Computed values

Y2(SeO4)3 (R-3c)
functional: r2SCAN
conduction-band effective mass: 0.73 m₀

RbCaCdCl5 (C2/c)
functional: r2SCAN+rVV10
conduction-band effective mass: 0.55 m₀

C16H15N3O2S (P-1)
functional: r2SCAN+rVV10
conduction-band effective mass: 1.90 m₀

Pr5C2Cl9 (P-1)
functional: r2SCAN
conduction-band effective mass: 1.30 m₀

Rb3NpSb3Se8 (R-3m)
functional: r2SCAN+rVV10
conduction-band effective mass: 7.70 m₀

C7H9BrCuN (C2/c)
functional: r2SCAN+rVV10
conduction-band effective mass: 2.00 m₀

CsTlAgCl3 (P21/m)
functional: r2SCAN+rVV10
conduction-band effective mass: 1.10 m₀

BaSi(PO4)2 (C2/m)
functional: r2SCAN
conduction-band effective mass: 0.54 m₀